Computed values

Formula & Space group & Theory & Remark & Mixing energy relative to Li$_2$GeO$_3$ and Li$_2$GeS$_3$ in the Imm2 structure [meV atom⁻¹] \\
\hline
Li4Ge2S3O3 & P1 & SevenNet-l3i5+D3(BJ) (machine-learned potential) & doubtful: it includes the strain energy of another functional's geometry & 117.1 \\